Al2WO6(11-20) surface [#162], 9.5-Å-thick slab by HLE17 -> valence band maximum below the vacuum level 9.1 eV